First-principles data

Rh₅Ni, (110)-oriented film, parent-cubic {100} orientation, thickness of about 8 Å, with replacement of the outermost nickel by palladium by DFT-PBEsol => mean distance to the nearest neighbour 2.590 Å, height between the outermost atoms 5.870 Å, distance from a replaced site to the nearest atom of the rest of the film 2.623 Å
HoAgTe2 (space group P-421m), (001) surface, 9.3 Å film by DFT-PBEsol => mean distance to the nearest neighbour 2.888 Å, distance between the film's outermost nuclei 7.466 Å, shortest distance between two atoms 2.855 Å
L10 TaIr, (110) surface, 10.1 Å thick film by DFT (r2SCAN) => mean distance to the nearest neighbour 2.763 Å, distance between the film's outermost nuclei 8.088 Å, shortest distance between two atoms 2.720 Å
BaIrO3 (space group P63mc), (11-20) surface, 11.4 Å film by DFT (r2SCAN) => mean distance to the nearest neighbour 2.153 Å, distance between the film's outermost nuclei 10.94 Å, shortest distance between two atoms 1.962 Å
CrCo₃, (0001)-oriented film, roughly 8 Å in thickness, outermost Co sites occupied by Fe by DFT-PBEsol (remark: doubtful) => mean distance to the nearest neighbour 2.390 Å, height between the outermost atoms 5.940 Å, distance from a replaced site to the nearest atom of the rest of the film 2.402 Å
tetragonal YNiCuSi₂ (space group I4̄m2, no. 119), (100) surface, 5.9 Å thick film by DFT (r2SCAN) => mean distance to the nearest neighbour 2.409 Å, distance between the film's outermost nuclei 4.355 Å, shortest distance between two atoms 2.225 Å
trigonal MgCd₂Zn₃S₆ (space group P31m, no. 157), (101̄0) surface, 5.9 Å thick film by hybrid DFT (HSE06) => mean distance to the nearest neighbour 2.332 Å, distance between the film's outermost nuclei 4.201 Å, shortest distance between two atoms 2.252 Å
hexagonal ordered HfSb₀.₂₅As₀.₅P₀.₂₅ (space group P6̄m2, no. 187), (112̄0) surface, 7.5 Å thick film by DFT (r2SCAN) => mean distance to the nearest neighbour 2.609 Å, distance between the film's outermost nuclei 6.542 Å, shortest distance between two atoms 2.507 Å
trigonal ordered AlAs₀.₅Sb₀.₅ (space group P3m1, no. 156), (112̄0) surface, 4.2 Å thick film by hybrid DFT (HSE06) => mean distance to the nearest neighbour 2.479 Å, distance between the film's outermost nuclei 2.868 Å, shortest distance between two atoms 2.394 Å
hexagonal PtTe₂ (space group P6₃mc, no. 186), freestanding sheet, N = 3 layers by r²SCAN+D3(BJ) => mean distance to the nearest neighbour 2.688 Å, height between the outermost atoms 14.22 Å, mean spacing of the layers 5.715 Å
BaCoSi2 (space group Pmmn), (100) surface, 3.9 Å film by DFT (r2SCAN) => mean distance to the nearest neighbour 2.463 Å, distance between the film's outermost nuclei 2.889 Å, shortest distance between two atoms 2.207 Å
tetragonal CuHg₂BS₄ (space group I4̄, no. 82), (100) surface, 13.6 Å thick film by DFT (r2SCAN) => mean distance to the nearest neighbour 2.105 Å, distance between the film's outermost nuclei 14.08 Å, shortest distance between two atoms 1.836 Å
Ti3RuZn2, (101) film, about 9 Å thick ({310} on the underlying cubic axes), with Hf for the outermost Ti by DFT-PBEsol => mean distance to the nearest neighbour 2.624 Å, height between the outermost atoms 7.957 Å, distance from a replaced site to the nearest atom of the rest of the film 2.572 Å
monoclinic HfO₂ (space group C2/m, no. 12), (100) surface, 7.7 Å thick film by DFT (r2SCAN) => mean distance to the nearest neighbour 1.993 Å, distance between the film's outermost nuclei 6.976 Å, shortest distance between two atoms 1.928 Å
triclinic PtTeSe₄ (space group P1̄, no. 2), freestanding sheet, N = 3 layers by rVV10 => mean distance to the nearest neighbour 2.628 Å, height between the outermost atoms 14.93 Å, mean spacing of the layers 5.864 Å
rhombohedral MgCd₂Sn₂Se₅ (space group R3m, no. 160), (112̄0) surface, 4.1 Å thick film by DFT-PBEsol => mean distance to the nearest neighbour 2.611 Å, distance between the film's outermost nuclei 2.988 Å, shortest distance between two atoms 2.518 Å
BaPdGe (space group P213), (110) surface, 14.3 Å film by DFT (r2SCAN) => mean distance to the nearest neighbour 2.667 Å, distance between the film's outermost nuclei 13.72 Å, shortest distance between two atoms 2.401 Å
cubic LaYAgAl (space group F4̄3m, no. 216), (110) surface, 10.4 Å thick film by DFT (r2SCAN) => mean distance to the nearest neighbour 3.083 Å, distance between the film's outermost nuclei 8.287 Å, shortest distance between two atoms 3.042 Å
orthorhombic NiTeO₄ (space group Imma, no. 74), (110) surface, 8.5 Å thick film by hybrid DFT (HSE06) (remark: not the ground state) => mean distance to the nearest neighbour 1.871 Å, distance between the film's outermost nuclei 6.663 Å, shortest distance between two atoms 1.798 Å
tetragonal Li₂O (space group P4₂/mnm, no. 136), (001) surface, 9.2 Å thick film by hybrid DFT (HSE06) => mean distance to the nearest neighbour 1.824 Å, distance between the film's outermost nuclei 7.477 Å, shortest distance between two atoms 1.741 Å
Nb2RhCo (space group P4/mmm), (110) surface, 7.9 Å film by DFT (r2SCAN) => mean distance to the nearest neighbour 2.590 Å, distance between the film's outermost nuclei 5.951 Å, shortest distance between two atoms 2.545 Å
tetragonal VCo₈ (space group I4/mmm, no. 139), (110) surface, 10.4 Å thick film by DFT-PBEsol (remark: doubtful) => mean distance to the nearest neighbour 2.400 Å, distance between the film's outermost nuclei 8.628 Å, shortest distance between two atoms 2.377 Å
BaInGa2Ge (space group C2), (100) surface, 9.7 Å film by DFT-PBEsol => mean distance to the nearest neighbour 2.777 Å, distance between the film's outermost nuclei 7.917 Å, shortest distance between two atoms 2.530 Å
rhombohedral HgIn₄P₄S (space group R3m, no. 160), (112̄0) surface, 8.3 Å thick film by hybrid DFT (HSE06) => mean distance to the nearest neighbour 2.490 Å, distance between the film's outermost nuclei 6.826 Å, shortest distance between two atoms 2.419 Å